First-principles data

| crystal | space group | theory | k (film, λ = 365 nm) | film refractive index at 365 nm |
|---|---|---|---|---|
| MgZnSn2As4 | I-4 | r2SCAN+rVV10 with the gap of HSE06, with independent particles | 1.31 | 3.41 |